compound  symmetry  case  theory  remark  substitution energy [eV]
cubic calcium metasilicate perovskite  Pm$\bar{3}$m, No. 221  substitutional Nb on the Ca site (Nb$_{\mathrm{Ca}}$), 1 in 8  r2SCAN meta-GGA  doubtful: the run may have ended in a false, metastable or unconverged electronic or spin state  7.75
La$_{2}$RuNi$_{3}$Si$_{4}$  P$\bar{4}$m2, No. 115  substitutional Cu on the Ru site (Cu$_{\mathrm{Ru}}$), 1 in 4  HSE06 hybrid DFT  -  1.40
wurtz-stannite Cu$_{2}$CdSiS$_{4}$  -  substitutional Ti on the Cd site (Ti$_{\mathrm{Cd}}$), 1 in 4  r2SCAN meta-GGA  -  -0.58
Rh$_{3}$Pd  P4/mmm, No. 123  substitutional Ir on the Rh site (Ir$_{\mathrm{Rh}}$) (next to 12 Rh), 1 in 24  HSE06 hybrid DFT  -  -0.21
tetragonal zircon bismuth vanadate  I4$_{1}$/amd, No. 141  substitutional As on the vanadium site (As$_{\mathrm{V}}$), 1 in 6  r2SCAN meta-GGA  -  4.14
TaCr2  Fd-3m  Mn substituting for Cr, 1 in 16  MACE-MPA-0 (machine-learned potential)  -  -0.25
Mg$_{3}$Cd$_{3}$SSe$_{5}$  Cm, No. 8  substitutional Bi on the Mg site (Bi$_{\mathrm{Mg}}$) (site 2 of 3), 1 in 9  GGA-PBEsol  -  3.34
cubic copper nitride  -  substitutional Ag on the Cu site (Ag$_{\mathrm{Cu}}$), 1 in 24  HSE06 hybrid DFT  doubtful: it includes the strain energy of another functional's geometry  0.89
Ta$_{3}$Nb$_{3}$Co$_{7}$  R3m, No. 160  substitutional Sn on the Ta site (Sn$_{\mathrm{Ta}}$) (16-fold site), 1 in 12  r2SCAN+SOC  -  0.36
YAu$_{3}$  Pmmn, No. 59  substitutional Zn on the Au site (Zn$_{\mathrm{Au}}$) (site 1 of 2), 1 in 24  r2SCAN meta-GGA  -  0.35
La$_{2}$Pt$_{4}$CuSi$_{3}$  C222, No. 21  substitutional As on the Si site (As$_{\mathrm{Si}}$) (5-fold site), 1 in 9  GGA-PBEsol  -  0.47
RbCrC2O6  R-3  Si substituting for C, 1 in 8  r2SCAN+rVV10  -  -2.34